BaCu₂GaS₄ in I-42m, no. 121 by DFT (PBEsol) -> c33 66.39 GPa, c44 22.04 GPa, polycrystalline Poisson's ratio ν (Hill average) 0.344, longitudinal wave velocity of the polycrystalline aggregate 4.545 km s⁻¹, polycrystalline shear wave velocity 2.216 km s⁻¹, Debye temperature derived from elastic moduli 271.5 K
β-MgMoO4 in C2/m, Hf substituting for Mo (site 1 of 2), 1 in 4 by DFT (PBEsol) -> net spin magnetic moment per cell 2 μ_B, largest local spin magnetic moment μ_spin 0.496 μ_B